Calculated properties

With HSE06 hybrid DFT, we obtain for the (110) face of cubic FeF3 (#221) (a half layer of FeF termination above 2 F, from the bulk band edges) an ionization potential (IP) of 11.79 eV. Calculations on a Mn atom occupying a Ta lattice site (Mn_{Ta}) in B-Ta2O5 with r2SCAN with HSE06 band edges yield a ZPL (h⁺ capture at q = -2) of 2.90 eV, a structural relaxation energy after a defect of charge -2 captures a hole of 0.93 eV, a ⟨ħω⟩ (h⁺ capture, initial q = -2) of 83 meV, a HR factor S, lower limit (h⁺ capture, charge state -2) of 11.2, a classical activation barrier to radiationless hole capture at a centre of charge -2 of 1.05 eV and a luminescence band maximum for radiative capture of a hole by the defect with charge -2 of 1.97 eV. Calculations on a Ge-on-Cd antisite (Ge_{Cd}) in stannite Ag2CdGeSe4 (growth conditions giving the lowest defect formation energy) with r2SCAN+rVV10 with HSE06 band edges yield a defect formation energy E^f for a mid-gap Fermi level of 0.61 eV. With r2SCAN+rVV10 with HSE06 band edges, we obtain for a F-site vacancy (V_{F}) in CH10AlFN2O6P2 (#63) (remark: further charges may be stable) an emission bandwidth at room temperature for hole capture by a center of charge 0 of 0.93 eV. Calculations on F on O's site in Mg3WO6 (R-3) (site 18f at 0.02 0.2 0.4) with HSE06 hybrid DFT (remark: further charges may be stable) yield a (+1/0) charge transition level above the VBM of 4.04 eV and a (+1/0) charge transition level below the CBM of 0.76 eV. Calculations on Sr on La's site next to a vacancy of La in hexagonal La2O3 (P-3m1) with HSE06 hybrid DFT (remark: Sr_La–v_La(+1) can rearrange into a lower defect; the host may rearrange around Sr_La–v_La(+1); a lower state of Sr_La–v_La(+1) may be missing; shallow levels aren't counted) yield a most positive stable net charge of 1 e. Calculations on the silver tantalum sulfide AgTa2S4 (#164) with r2SCAN+rVV10 yield a layer strain upon isolation from the bulk of 0.0 %, a bulk interlayer spacing of 13.03 Å and a closest interlayer contact distance of 3.51 Å. Calculations on the (103) surface of Mg3SeS2 (Immm) (ending in Mg3SeS2 over Mg3SeS2, from the bulk band edges) with r2SCAN meta-GGA yield an electron affinity of 2.38 eV. With HSE06 hybrid DFT, we obtain for the (100) surface of Ba2Si (Pnma) (ending in Ba over Ba, from the bulk band edges) an electron affinity of 1.54 eV. With r2SCAN with HSE06 band edges, we obtain for a F atom occupying an O lattice site (F_{O}) in Ba3Nb2O2(PO4)4 (#2) (on the 2i (0.23, 0.57, 0.6) site) an emission bandwidth at room temperature for hole capture by a center of charge 0 of 0.79 eV. Calculations on a dilute S impurity in zirconium silicide ZrSi2 (#63) with r2SCAN meta-GGA (remark: it replaces Si; with a chemical potential of -0.01 eV for the replaced atom) yield a solution enthalpy referenced to the pure solute element of 0.19 eV. With r2SCAN with HSE06 band edges, we obtain for a Sr atom occupying an Ag lattice site (Sr_{Ag}) in silver bismuth indium sulfide AgBi2InS5 (#36) (growth conditions giving the lowest defect formation energy) a formation energy (charge +1, Fermi level at VBM) of 0.24 eV and a formation energy (charge 0, Fermi level at VBM) of 2.10 eV. With HSE06 hybrid DFT, we obtain for the (13-1) surface of Ag2Mg2SeO6 (C2/m) (ending in O over 2 O, from the bulk band edges) an ionization potential (IP) of 6.48 eV. Calculations on a B-site vacancy (V_{B}) in Al4B6O15 (#146) (Wyckoff site 9b, x = 0.18, y = 0.04, z = 0.31) with r2SCAN with HSE06 band edges yield a (+2/+1) charge transition level above the VBM of 0.42 eV, a (+2/+1) charge transition level below the CBM of 7.34 eV, a (+1/0) charge transition level above the VBM of 2.21 eV, a (+1/0) charge transition level below the CBM of 5.55 eV, a (0/-1) charge transition level above the VBM of 2.52 eV and a (0/-1) charge transition level below the CBM of 5.24 eV. Calculations on a neutral O-site vacancy (V_{O}) in SbAsO4 (#11) (Wyckoff 4f, x = 0.18, y = 0.56, z = 0.22, oxygen-rich growth conditions) with r2SCAN+rVV10 yield a formation energy E_f of 1.85 eV. With r2SCAN meta-GGA, we obtain for the (10-10) face of intermetallic Na2MgSn (#194) (a half layer of Mg termination above Na2Sn, from the bulk band edges) an electron affinity of 2.60 eV. Calculations on an Al atom occupying a Mg lattice site (Al_{Mg}) in silver magnesium indium telluride AgMg2InTe4 (#121) (growth conditions giving the lowest defect formation energy) with r2SCAN+rVV10 with HSE06 band edges (remark: further charges may be stable) yield a defect formation energy E^f for a mid-gap Fermi level of 0.22 eV. Calculations on the (001) face of Ba2B2O5 (#14) (O termination above Ba, from the bulk band edges) with HSE06 hybrid DFT yield an electron affinity of -0.23 eV. With r2SCAN+U+rVV10, we obtain for the (0001) face of cesium tungsten chloride Cs3W2Cl9 (#194) (Cs termination above 3 Cl) a surface energy σ of 0.19 J/m^2. With r2SCAN+rVV10, we obtain for the strontium tin phosphide SrSn2P2 (#164) a heat of formation of -0.58 eV atom⁻¹. Calculations on the (10-10) face of scandium telluride Sc5Te3 (#193) (Te termination above Sc) with r2SCAN meta-GGA yield a surface energy σ of 0.62 J/m^2. Calculations on the (010) face of tin vanadium oxide SnVO4 (#65) (O termination above SnVO2) with r2SCAN+U yield a surface energy σ of 0.97 J/m^2. Calculations on a B atom occupying a Si lattice site (B_{Si}) in orthorhombic SiSe2 with r2SCAN+rVV10 with HSE06 band edges yield a number of unpaired electrons per defect of charge 0 of 1 and a number of unpaired electrons per defect of charge -1 of 0.00. With r2SCAN with HSE06 band edges, we obtain for a Mg atom occupying an Y lattice site (Mg_{Y}) in YAlTeO6 (#163) (growth conditions giving the lowest defect formation energy) (remark: further charges may be stable) a defect formation energy E^f for a mid-gap Fermi level of 1.02 eV.